Simulation summary

AlMnScS4 in Imma, No. 74, Sc_Mn^{×} defect, 28-atom cell; r2SCAN+rVV10 (remark: doubtful: the moment doesn't fit the electron count, so bands are partly filled on this k-mesh); net μ_spin per cell 4.845 Bohr magnetons; largest local magnetic moment (spin contribution) 4.419 Bohr magnetons
Co2PtNi2 in C2/m, (001) surface, 4.0 Å film; HSE06 (remark: doubtful: the run may have ended in a false, metastable or unconverged electronic or spin state); work function φ 4.2 eV
ordered Hf0.75Ti0.25P (11-20) surface in P3m1, No. 156, 7.2 Å film; PBEsol; DOS within ~0.2 eV of EF 0.603 states/eV per atom
CdZn5Se4Te2 in Cm; GW (G₀W₀@r2SCAN); calculated widest gap in the density of states around EF 1.641 eV; calculated energy of the lowest unoccupied state relative to the highest occupied state 1.641 eV
InRh2Fe in Fm-3m, No. 225, Ag_Rh defect, 1 in 16; PBEsol; substitution energy E_sub 1.0 eV
Sn7Rh3 in Im-3m, No. 229, V_Sn^{×} defect (7-fold site), 40-atom cell; PBEsol; DOS within ~0.4 eV of EF 0.373 states/eV per atom
Bi2Te2Se (010) surface in P21/m, No. 11, 8.7 Å film; HSE06; calculated energy band gap 1.1 eV; vs experimental value: bulk Bi2Te2Se (R-3m): band gap = 0.3 eV
Pd6MnMg in I4mm, No. 107; v2-sregTM; DOS within ~0.2 eV of EF 0.893 states/eV per atom; spin polarization near the Fermi level -7.92 %; largest local magnetic moment (spin contribution) 3.925 Bohr magnetons
Mg3Y2Au4 in P-3m1, (10-10) surface, 8.2 Å film; r2SCAN; surface formation energy 1.1 J/m2
Mo5NbCN5 in Pm, No. 6; r2SCAN; E_form -0.6 eV/atom
GaF3 in Cmcm, No. 63, V_F^{×} defect (site 4 of 4), 24-atom cell, Ga-rich; OFR2 (remark: doubtful: it includes the strain energy of another functional's geometry); ΔEf 1.9 eV
V2CrCo in P4/mmm; LDA; DOS within ~0.2 eV of EF 1.038 states/eV per atom; mean Fermi velocity ⟨vF⟩ 2.201 10⁵ m/s; spin polarization near the Fermi level 31.41 %; largest local magnetic moment (spin contribution) 0.772 Bohr magnetons
CuZr4Se4S4 (001) surface in F-43m, No. 216, 15.6 Å film; HSE06; work function φ 4.5 eV
ScZr2Zn6 in P6/mmm, (10-10) surface, 19.2 Å film; PET-MAD-S 1.6 (machine-learned potential); surface formation energy 1.8 J/m2
SrMg2PtSi in I4mm, (100) surface, 11.0 Å film; SCAN+rVV10; DOS within ~0.2 eV of EF 0.537 states/eV per atom
Y3Au2Zn in P4/mmm; PBEsol; elastic constant C33 123.1 GPa; elastic constant C44 40.35 GPa; Poisson's ratio (Hill) 0.313; longitudinal acoustic velocity (polycrystalline average) 3.817 km s⁻¹; shear sound speed (polycrystalline) 1.990 km s⁻¹; θD^el 236.1 K
In8AlAs9 in Cm, No. 8, close pair; MS-B86bl (remark: doubtful: it includes the strain energy of another functional's geometry); defect pairing energy (negative when pairing is favourable) -0.019 eV
Na6AsBi (11-20) surface in P-6m2, No. 187, 10.5 Å film; HSE06; avg. NN distance rNN 2.979 Å; slab thickness d between the centres of the outermost atoms 8.786 Å; minimum atomic pair distance r_min 2.835 Å
ordered TaWS3.5Te0.5 in P3m1, No. 156, P_S defect (site 5 of 7), 1 in 21; HSE06+D3(BJ); substitution energy E_sub 2.4 eV
ordered CaZn2In1.5Ga0.5 in P-4m2, No. 115; optPBE-vdW; DOS within ~0.4 eV of EF 0.371 states/eV per atom
Cu2SiSe3 in Imm2, No. 44, Sb_Se defect (next to 3 Cu and 1 Si), 1 in 15; r2SCAN; a 3.876 Å; b 11.66 Å; cell length c 5.589 Å; average nearest-neighbor distance at the 4-coordinate dopant site 2.486 Å; change in average atomic volume 1.595 %
FeCu3S4 in I-42m, No. 121; r2SCAN; DOS within ~0.4 eV of EF 0.526 states/eV per atom; spin polarization near the Fermi level 46.66 %; largest local magnetic moment (spin contribution) 3.357 Bohr magnetons
Mo3S5Te, sheet; MS0 (remark: doubtful); conduction band minimum below the vacuum level 3.7 eV
ordered Sb2S0.5Se0.5Te2 in Cm, No. 8, sheet, 2 layers; r2SCAN+D3(BJ); calculated energy band gap 0.4 eV